Computed values

* theta-Al2O3 [C2/m], vacancy of Al next to a vacancy of O, charge 0, spin 1/2, on the Al site with 4 O at a mean 1.77 Å and the O site with 3 Al at a mean 1.83 Å, about Cs symmetry, nucleus: Al with 4 O at 1.75 to 1.81 Å, 3.13 Å from the atom with the most spin, mean of 2 alike: HSE (remark: the isotropic part lacks core polarization) smallest-magnitude principal component of A(²⁷Al) 0.11 MHz, ²⁷Al principal hyperfine constant A_ii (middle in magnitude) -1.60 MHz, largest-magnitude principal component of A(²⁷Al) -1.65 MHz
* wurtzite AlN, As dopant on a N site, charge +2, spin 1, about Cs symmetry, nucleus: Al with 4 N at 1.85 to 2.15 Å, 1 As at 2.49 Å and 3 Al at 2.62 Å, 2.49 Å from the atom with the most spin: HSE (remark: the isotropic part lacks core polarization) smallest-magnitude principal component of A(²⁷Al) -16.6 MHz, ²⁷Al principal hyperfine constant A_ii (middle in magnitude) -23.0 MHz, largest-magnitude principal component of A(²⁷Al) -23.7 MHz